Computed values

Compound; Space group; System; Functional; Remark; Result
gaseous AlH3(NCMe)⁻; -; doublet, anion of: (acetonitrile)trihydridoaluminium; ωB97X-D3(BJ); -; zero point energy (ZPE) 1.760 eV
scandium trialuminide; Pm-3m; Sc monovacancy at the SISF on (111), with a shift of 1/3[-1-12]; RPBE on r²SCAN geometries; not checked against measurements; segregation energy at the site closest to the fault plane (negative = bound) -0.287 eV
AlBrCl adsorbed on an aluminum-terminated γ-TiAl(110) slab; -; -; rev-vdW-DF2; -; "Bader charge on the adsorbate (net) -0.79 e; change in work function due to adsorption of one adsorbate per 1.37 nm² 0.31 eV; highest harmonic wavenumber of the adsorbate 386 cm⁻¹"
HF adsorbed on bare bixbyite Y2O3(111); -; coverage 0.52 per nm², reacted: split into F (on Y) and H (on O), 1 F-H bond opened; r²SCAN+rVV10; -; non-local dispersion part of the adsorption energy -0.10 eV
monoclinic zirconium oxide; P21/c; tantalum–hydrogen complex (Ta_Zr–H_i), charge 0, C1 symmetry, atom: the defect's H, with 1 Ta, 2 O and 1 Zr as neighbours; r²SCAN; -; "Einstein frequency along the stiffest axis (all other atoms fixed) 1874 cm⁻¹; middle principal Einstein frequency of the atom with the rest of the lattice held fixed 1231 cm⁻¹; Einstein wavenumber along the softest principal axis (all other atoms fixed) 970 cm⁻¹"
H_i in a-In-Ga-Zn-O (In:Ga:Zn = 5:1:3); -; 168-atom sample no. 2; HSE06 (relaxed in HSE06) + transition-state theory with r²SCAN prefactors; "a learned potential made the glass; the activation energy is too high, to judge by measurements"; "log10 of the defect diffusion coefficient in cm²/s for charge state +1 at 100 °C -22.2; log10 of the defect diffusion coefficient in cm²/s for charge state +1 at 200 °C -17.5; log10 of the defect diffusion coefficient in cm²/s for charge state +1 at 300 °C -14.5; log10 of the defect diffusion coefficient in cm²/s for charge state +1 at 400 °C -12.4"
gas-phase reaction HfCpCl3 + Si(CH3)(OSiH3)3 → Hf(CH3)Cl3 + Si(OSiH3)3(cyclo[CHCHCHCHCH]); -; "second reactant: a molecular model of a methyl; surface modeled: a low-k organosilicate"; ωB97X-D3(BJ); another of the model's groups binds in the highest saddle, which may lie too low; "ΔS‡(298 K, 1 bar) relative to separated reactants on the singlet surface -242.0 J/(mol K); ZPE contribution to ΔH‡ relative to the separated reactants on the singlet surface 3.0 kJ mol⁻¹"
the reaction SiF2CH3* → CH3* + SiF2* on Si-terminated IrSi(011) (axes b < a < c); -; -; r²SCAN+rVV10//rev-vdW-DF2; the same calculation in rev-vdW-DF2 missed its lab check; activation barrier relative to the adsorbed reactant 0.62 eV
Ta; Im-3m; F migration by the interstitial mechanism; RPBE on rescaled r²SCAN geometries; not checked against measurements; "activation barrier for 3D migration neglecting zero-point vibrational energy 0.39 eV; Em for 3D diffusion (incl. r2SCAN ZPE) 0.39 eV"
aqueous-phase scission of the silicon–oxygen bond in Si(OSiH3)3-OH (a molecular model for SiO2) by H3PO4; -; 3 further explicit waters, etchant at 1 mol/L, associative path; ωB97M-V/SMD//B3LYP-D4; this method missed its lab check; "Gibbs free energy of activation ΔG‡ at 25 °C for the greatest climb from the reactants or any previously reached minimum 69.3 kJ mol⁻¹; log10(k_Eyring/s⁻¹) per bond at 25 °C with 1 mol/L etchant 0.6; Eyring log(k2/M⁻¹ s⁻¹) per bond at 25 °C and infinite dilution 0.6"
Si(100)(2×1)-F, one F atop each dimer atom; -; "etch step (*Ge)2(*GeF)SiF + HF(g) → (*Ge)2SiF2 + *GeHF (HF breaking the Si-Ge dimer bond; Ge in place of three of the site's Si neighbours), 1.18 nm² cell"; r²SCAN+rVV10; -; "d_Si-F (new bond, product) 1.60 Å; d_Ge-H (new bond, product) 1.52 Å"
amorphous Si3N4 film surface with NH2 and NH site densities of 4.3 and 4.3 nm⁻², respectively; -; "Mo(CO)6 adsorbed on a full inhibitor layer of butylamine (bound by BuNH2 → C4H11N*; 1.7 per nm²), 1.16 nm² cell"; r²SCAN+rVV10; "not checked against measurements; one patch of a glass that a learned potential made; the slab has a lower form"; ΔE_ads for the molecularly adsorbed state (negative = stable) -0.58 eV
a-InGaZnO4 (cooling rate 270 K/ps); -; "O atom (bonded to 3 In and 1 Ga; 2.39 Å from the defect) at an O vacancy (charge +2; the missing O was bonded to 1 In and 2 Ga; nearest metals Ga at 2.1 Å, In at 2.2 Å, Ga at 2.4 Å, Zn at 3.0 Å and Ga at 3.0 Å)"; r²SCAN; "not checked against measurements; a learned potential made the glass; includes a lasting rearrangement of the glass; without the cell's charged background, about 0.2 eV higher per unit of positive charge; with the core hole its sign may differ"; "O 1s XPS binding energy shift (initial-state approximation) referenced to the mean of all O sites in the defect-free film 0.57 eV; defect-induced initial-state shift in the O 1s binding energy of the same atom 0.54 eV"
gas-phase reaction Zr(NMe2)3(OMe) → ZrH(NMe2)3 + HCHO; -; -; r²SCAN-D4//PBE0-D3(BJ); not checked against measurements; ΔrH(298 K) 257.7 kJ mol⁻¹
NiSi(010) (clean surface, Pnma indexing, b = shortest axis); -; intact adsorbed SiMe3Cl, coverage 0.89 per nm²; r²SCAN on r²SCAN+rVV10 geometries; "the thin slab distorts; the surface is metastable, as it has a lower form; at best metastable, as a reacted form is lower"; Φ_(surface+adsorbate) 3.77 eV
loss of H from cyclo[CH2CHCHCHCHCH](a) to yield C6H6(a) + H(a) on Ru(10-15); -; -; optB88-vdW//rev-vdW-DF2; the same calculation in rev-vdW-DF2 missed its lab check; activation barrier relative to the adsorbed reactant 0.42 eV
cubic gallium monoarsenide; -; hydrogen-for-arsenic substitution, charge -2, H relaxed off the site, like an interstitial beside a vacancy, no free-carrier scattering, 1e20 defects/cm³; PBEsol (partly with r²SCAN force constants) + T-matrix and Boltzmann transport; "the same calculation in r2SCAN missed its lab check on dopants that give free carriers; the defect's scattering is probably a little low; may not be converged in the phonon mesh; from a small supercell, whose images affect the defect strongly; rough, as an atom is too loosely held to be harmonic; rough, as it relaxed to another structure than r2SCAN's; that move may be an artifact of one k-point; rough, as its distortion may be an artifact of one k-point"; "κph at 300 K for a 20 nm phonon-boundary scattering length 3.81 W m⁻¹ K⁻¹; κph at 300 K for a 100 nm phonon-boundary scattering length 5.81 W m⁻¹ K⁻¹; κph at 300 K for a 1000 nm phonon-boundary scattering length 7.33 W m⁻¹ K⁻¹"
intact O2 molecule in the interstitial space of amorphous In–Ga–Zn oxide (In/Ga/Zn = 2/1/3); -; mean over sites beside voids; HISS; "a learned potential made the glass; not checked against measurements, and a related check on crystals missed"; U_eff 0.19 eV
a-SiO2 (4.1 OH/nm²); -; "reaction O-H* + MoO2Cl2 → O-MoO2Cl* + HCl at a full inhibitor layer of (3-aminopropyl)triethoxysilane (bound by APTES + H* → SiC7H18NO2* + C2H6O; 1.4 per nm²), 1.45 nm² cell, gas at 10 Pa"; transition-state theory on ωB97M-V//r²SCAN+rVV10; "not checked against measurements; an unconfirmed saddle; one patch of a glass that a learned potential made; the slab has a lower form; with estimated vibrations"; "Arrhenius Ea of the reaction from the adsorbed state at 400 °C 1.04 eV; log10 of the forward rate constant from the adsorbed state (s⁻¹) at 400 °C 5.4; lg(k_rev/s⁻¹), T = 400 °C 11.5; log10 of the reactive sticking probability at 400 °C -6.0"
gold; Fm-3m; exchange of a solute Co atom with a neighboring Au vacancy, 2.92 Å jump with fractional vector 0, 0.5, 0.5; RPBE + a wind-force scattering model; "the same calculation in r2SCAN missed its lab check; rough, as its electronic state may switch along the path; two electronic states nearly tie, and the other would give another value; the functionals differ widely"; wind effective charge–resistivity product K for current along the hop direction (negative if the atom is pushed with the electrons) -51 micro-ohm cm
clean (110) surface of molybdenum; -; "F atom (bonded to C; one of 3 alike) of intact adsorbed hexafluorobutadiene, coverage 0.89 per nm²"; r²SCAN+rVV10; at best metastable, as a reacted form is lower; "bond distance R(F–C) 1.36 Å; height z (z = 0 at the top heavy atom of the adsorbate-free surface) 2.9 Å"
SiOCN (amorphous, 11 at% H, model formula Si40O40N18C10H14); -; one NH3 molecule, at one cell's bottleneck, in a ring of 8 Si, 1 C, 2 N and 5 O atoms, centred 2.03 Å from the nearest atom of the undisturbed glass, closest contact H to H 2.07 Å; PBE0-D3(BJ) on r²SCAN+rVV10 geometries; "not checked against measurements; the glass is a bond-switching model"; "activation energy for permeation, from the gas phase to the top of the easiest path through the glass 0.18 eV; overall diffusion barrier along the optimal minimum-energy path (MEP) through the glass, referenced to the lowest-energy site 0.92 eV"
hexagonal Laves phase Os2La; -; r2SCAN structure; LAK; -; "G/A (ballistic) across (0001) 0.488 ×10¹⁵ S/m²; G/A (ballistic) across (10-10) 0.605 ×10¹⁵ S/m²; G/A (ballistic) across (11-20) 0.615 ×10¹⁵ S/m²; G/A (ballistic) across (10-11) 0.615 ×10¹⁵ S/m²"
gaseous pivalic acid (tBuCOOH); -; C atom (bonded to 4 C), isolated molecule; RPBE ΔSCF on r²SCAN+rVV10 geometries; -; "vacuum-referenced C 1s core-level binding energy calibrated against one experimental peak 291.23 eV; C 1s binding energy shift relative to C bonded to 4 H in gas-phase CH4 0.39 eV"